Benchmark for LuPt (Pnma)

### Formation energy
| source | value | notes |
|---|---|---|
| the RPA on formation and cohesion (on r²SCAN's orbitals) | -1.28 eV/atom | calculated |
| r2SCAN | -1.381 eV/atom | calculated |
| measured | -236.8 kJ/mol, or -1.227 eV/atom | formation enthalpy, 298 K, high temperature calorimetry |